Calculated properties

- Hf2O7Y2 (C2/m): HSE06 hybrid DFT mean bond length between the Y site and its 6 nearest neighbours 2.282 Å
- SrCaZn2Cl8 (I-4): r2SCAN meta-GGA highest Γ-point phonon frequency of the simulation cell 289.6 1/cm, alloy formation enthalpy from the I41/a parent compounds SrZnCl4 and CaZnCl4 2.951 meV atom⁻¹
- B2BaCdO6Sr (Cm): HISS Hill shear modulus 41.30 GPa, Hill Young's modulus E_H 108.3 GPa, highest Γ-point phonon frequency of the simulation cell 1305 1/cm, alloy formation enthalpy from the C2/m parent compounds Ba2CdB2O6 and Sr2CdB2O6 9.285 meV atom⁻¹, Poisson's ratio (Voigt–Reuss–Hill average) 0.312, longitudinal acoustic velocity (polycrystalline average) 5.326 km s⁻¹
- Mg5Sr (P6/mmm): WC DOS near E_F (about ±0.2 eV) 0.506 states/eV per atom